Computed values

Formula	System	Theory	Remark	Result
low-cristobalite SiO₂(101) carrying 4.9 single silanol (≡Si–OH) sites per nm²	etch step (*O)3Zr(OH) + HCl(g) → (*O)3ZrCl + H2O(g) (HCl replacing OH; Zr in place of the reacting Si atom), cell area 1.63 nm²	HSE06-D3(BJ)//r2SCAN+rVV10 with a CCSD(T) cluster correction	not checked against measurements; a lower adsorbed state, with the proton already passed, may exist	initial-state adsorption energy E_ad (negative for binding) -0.35 eV
otherwise H-terminated Si(111)	reaction SiH4(g) → SiH3* + H* (dissociative adsorption) at two neighbouring top atoms (bare Si and bare Si), 1.15 nm² supercell	HSE06-D3(BJ)//r2SCAN+rVV10	not checked against measurements	pre-reaction adsorption energy, negative when bound -0.32 eV; reaction energy from separated reactants to product -2.63 eV